InSb, (110) film, about 11 Å thick, with P for the outermost Sb
functional: PBE0@PBE
ionization potential: 5.4 eV

Si (elemental silicon) (space group R-3m), substitutional phosphorus (PSi), 3.12% P doping, -2% biaxial strain in the (111) plane
functional: rSCAN
calculated maximum gap around the Fermi energy: 0.511 eV
calculated ε(lowest unoccupied) − ε(highest occupied): 0.000 eV
experiment: undoped Si (phase not stated): band gap 1.12 eV (near room temperature)

HgZnSeTe (space group P3m1), (11-20) slab, slab thickness = 8.5 Å
functional: DFT (PBEsol)
surface energy σ: 0.1 J/m^2

AgAsO2 (space group C2), (001) slab, slab thickness = 12.6 Å
functional: WC
remark: doubtful: it includes the strain energy of another functional's geometry
surface energy σ: 0.3 J/m^2